Calculated properties

r²SCAN+SOC gives a (100) slab of RhSn₄ in No. 125 (12.6 Å thick film) a density of electronic states g(E) within roughly 0.2 eV on either side of the Fermi level of 0.465 states/eV per atom.
DFT (PBEsol) predicts that a (110) film of HgTl (about 11 Å thick, with Mg for the outermost Hg) (remark: doubtful) has a density of electronic states g(E) within roughly 0.2 eV on either side of the Fermi level of 0.472 states/eV per atom.
HSE06 hybrid DFT gives a (100) slab of AuSn in No. 62 (4.3 Å thick film) a density of electronic states g(E) within roughly 0.2 eV on either side of the Fermi level of 0.394 states/eV per atom.
rev-vdW-DF2 gives a thin film exposing the (101̄0) face of Au₅Ag (film thickness ca. 9 Å, Miller–Bravais indices {11-20} in the underlying hexagonal lattice) a density of electronic states g(E) within roughly 0.2 eV on either side of the Fermi level of 0.294 states/eV per atom.
SCAN+rVV10 gives a (100) slab of Pt₂AgZn₂ in No. 127 (11.0 Å thick film) a density of electronic states g(E) within roughly 0.2 eV on either side of the Fermi level of 0.242 states/eV per atom.
optPBE-vdW predicts that a (010) slab of Hf₂RuSi₂ in No. 12 (8.0 Å thick film) has a density of electronic states g(E) within roughly 0.2 eV on either side of the Fermi level of 0.831 states/eV per atom.
DFT (PBEsol) gives a (001) slab of CoRuP₂ in No. 11 (5.8 Å thick film) (remark: doubtful) a density of electronic states g(E) within roughly 0.2 eV on either side of the Fermi level of 0.753 states/eV per atom.
DFT (PBEsol) predicts that a (010) slab of ordered InAs₀.₂₅Sb₀.₇₅ in No. 12 (10.4 Å thick film) has a density of electronic states g(E) within roughly 0.2 eV on either side of the Fermi level of 0.471 states/eV per atom.
HISS predicts that Mn₂Fe₂Co in No. 160 has a density of electronic states g(E) within roughly 0.2 eV on either side of the Fermi level of 0.804 states/eV per atom.
HISS predicts that a (100) slab of Pd₃Cu₇ in No. 12 (12.9 Å thick film) has a density of electronic states g(E) within roughly 0.2 eV on either side of the Fermi level of 0.214 states/eV per atom.
HISS predicts that a (110) slab of α-iron disilicide (11.4 Å thick film) has a density of electronic states g(E) within roughly 0.2 eV on either side of the Fermi level of 0.189 states/eV per atom.
r2SCAN meta-GGA predicts that a (101) slab of CaAu₄Ag₂ in No. 139 (4.3 Å thick film) has a density of electronic states g(E) within roughly 0.2 eV on either side of the Fermi level of 0.341 states/eV per atom.
N12 predicts that a sheet of TaPdNiTe3 in P21/m (2 layers) has a density of electronic states g(E) within roughly 0.2 eV on either side of the Fermi level of 0.380 states/eV per atom.
DFT-LDA predicts that a (110) slab of ZrTa₅Nb₄ in No. 123 (9.3 Å thick film) has a density of electronic states g(E) within roughly 0.2 eV on either side of the Fermi level of 1.351 states/eV per atom.
DFT (PBEsol) predicts that a (110) slab of Ti₃Co₂ in No. 123 (6.2 Å thick film) (remark: doubtful: two programs disagree under PBEsol) has a density of electronic states g(E) within roughly 0.2 eV on either side of the Fermi level of 0.931 states/eV per atom and a maximum spin magnetic moment on a single atom of 0.000 μ_B.
r²SCAN+rVV10 gives the (100) surface of Mo2As3 in P21/m (12.0 Å film) a density of electronic states g(E) within roughly 0.2 eV on either side of the Fermi level of 0.347 states/eV per atom.